First-principles data

| Crystal | Space group | Method | Remark | min. magnon speed [km s⁻¹] |
|---|---|---|---|---|
| B1 Fe2 Si2 Y2 | C2/m, no. 12 | r2SCAN meta-GGA | The state that began with all its spins parallel has lost its moments, and lies 29 meV per spin above this order in r2SCAN, which is far less than parallel spins do in the model. So its spins don't follow the model, and none of these values can be relied on | 93 |